Calculated properties

Task: estimate the RPBE result for As at the Σ3 (111)[1-10] symmetric tilt grain boundary of bcc Mo (one solute atom per 0.69 nm²) (remark: only its sign in r2SCAN was checked against measurements).
Answer: solute-induced change in the work of separation per solute atom in the Rice-Wang model, lowest-energy site on either fracture surface (negative = embrittling) -1.55 eV

Task: estimate the RPBE result for Cu Σ5 (001) twist GB (fcc) with B (one solute atom per 0.64 nm²) (remark: only its sign in r2SCAN was checked against measurements).
Answer: solute-induced change in the work of separation per solute atom in the Rice-Wang model, lowest-energy site on either fracture surface (negative = embrittling) 0.63 eV